Compound  Symmetry  System  Functional  Remark  Result  measured
ZrNbCN  #160  -  rev-vdW-DF2  -  DOS within ~0.2 eV of EF 0.334 states/eV per atom; average band velocity magnitude at EF 6.617 10⁵ m/s  -
CuAg2SbS4  #82  -  hybrid DFT (HSE06)  -  computed band gap 1.10 eV  -
WTi2Ru5  Fmm2  -  PET-OMAD-S (machine-learned potential)  -  lowest zone-centre optic mode frequency (negative when imaginary) 54.43 cm^-1  -
Ag2MgGeS4  #111  -  DFT (r2SCAN)  -  computed band gap 0.92 eV  -
Sc2Te3 (scandium telluride)  #71  -  DFT-LDA  -  computed band gap 0.00 eV  -
intermetallic TaIrPtNi  #119  -  MACE-MPA-0 (machine-learned potential)  -  heat of formation -0.58 eV per atom  -
Sc6Lu2InS3 (scandium lutetium indium sulfide)  #12  -  DFT (PBEsol)  -  bulk modulus B0 68 GPa  -
AgCd2InS4  I-42m  -  TASK  -  computed smallest valence-to-conduction band gap at the same k-point 2.000 eV  -
CuAlS2 (copper aluminum sulfide)  #166  -  DFT (PBEsol)  -  ε∞ (isotropic average) 7.147; directionally averaged long-wavelength refractive index 2.674  CuAlS2 (chalcopyrite, I-42d): refractive index 2.4
KLiSTe4  #82  -  DFT (r2SCAN)  -  volume per atom 36.7 Å³ per atom  -
intermetallic BaCd2  #227  -  MS-PBEl  -  DOS within ~0.2 eV of EF 0.940 states/eV per atom  -
ordered SrZn0.5Cd1.5GeSi  #5  -  r²SCAN+SOC  -  DOS within ~0.2 eV of EF 0.207 states/eV per atom  -
CaNaTeI  #160  -  WC  -  volume per atom 33.1 Å³ per atom  -
Y3TaSe7 (yttrium tantalum selenide)  #63  -  rVV10  doubtful: it includes the strain energy of another functional's geometry  heat of formation -1.35 eV per atom  -
Ba2TlVO6 (barium thallium vanadium oxide)  #225  -  DFT (PBEsol)  -  ε∞ (isotropic average) 7.011; directionally averaged long-wavelength refractive index 2.648; linear birefringence (e-ray index minus o-ray index) 0.000  -
B6P2AsSb3  P3m1  -  r²SCAN+rVV10  doubtful: the gap is so narrow that the bands may be inverted  hole eff. mass (directional harmonic avg.) 0.258 m0  -
OsBiSb  Pmn21  -  DFT (PBEsol)  -  modulus of rigidity (Hill average) 80.07 GPa; VRH Young's modulus 198.7 GPa; ν_VRH 0.241; polycrystalline longitudinal sound velocity 4.279 km s⁻¹; aggregate shear-wave velocity VS 2.500 km s⁻¹  -
intermetallic Ni2CuAl  #123  -  LAK  doubtful  average band velocity magnitude at EF 4.544 10⁵ m/s  -
Y6BiO12 (yttrium bismuth oxide)  #148  uniaxial strain ε = -2.4% along [0001]  HISS  -  DOS within ~0.4 eV of EF 0.430 states/eV per atom; strain energy Es 5.889 meV per atom; uniaxial stress (+ tensile, − compressive) -5.798 GPa  -
InGeS  #166  -  r²SCAN+rVV10  -  ρ 4.806 g/cm³; mean distance to the closest neighbouring atom 2.496 Å; lattice parameter a 3.936 Å; cell length c 33.92 Å; average distance from the S site to its 3 nearest neighbors 2.531 Å  -
MoTaS3Te  #156  (0001) biaxial strain, ε = -1%  r²SCAN+SOC  doubtful: a missing or small moment may come from starting with too little spin, or none  net magnetization 0.01 μ_B/atom  -
intermetallic Ti3Au  #123  (001) plane strained biaxially by +2%, remaining dimensions unchanged  EAM (force field)  doubtful: it relaxed to a cell whose proportions differ from the given one's by over 8%  strain energy Es 9.286 meV per atom; average of the two in-plane principal stresses (tension taken as positive) 3.941 GPa  -
Au2CdI4  I-42m  -  BEEF-vdW  -  computed smallest valence-to-conduction band gap at the same k-point 0.963 eV  -
Ca3Sr3GeO8  #12  (001) biaxial strain, ε = +1.5%  hybrid DFT (HSE06)  -  computed band gap 3.51 eV  -
CuTaN2  R-3m  -  DFT (r2SCAN)  -  electron band mass 0.34 m0  -
ordered In0.5Ga1.5NAs  #156  -  LAK  -  volume per atom 18.6 Å³ per atom  -
Ta2Si (tantalum silicide)  #140  (110) biaxial strain, ε = +1.2%  DFT (r2SCAN)  -  lowest zone-centre optic mode frequency (negative when imaginary) 102.8 cm^-1  -
intermetallic Zr2Co2Ag  #71  (001) biaxial strain, ε = +0.75%  PET-OMat-S (machine-learned potential)  -  strain energy Es 1.115 meV per atom; average of the two in-plane principal stresses (tension taken as positive) 1.421 GPa  -
Au4BC  #123  -  vdW-DF-cx  -  DOS within ~0.2 eV of EF 0.551 states/eV per atom  -
V2Ir3Al  P4/mmm  -  PBEsol+DMFT  -  long-time d-shell moment in the paramagnet (maximum over sites) 0.333 μ_B; largest instantaneous d-electron local moment 1.866 μ_B; quasiparticle mass enhancement 1/Z 1.268  -
intermetallic FeAuNi  #107  -  DFT (r2SCAN)  -  bulk modulus B0 173 GPa  -
Li4SrSb2 (lithium strontium antimonide)  #166  [1-100], [0001] shear strain component = +4.5%  rev-vdW-DF2  -  computed smallest valence-to-conduction band gap at the same k-point 1.419 eV  -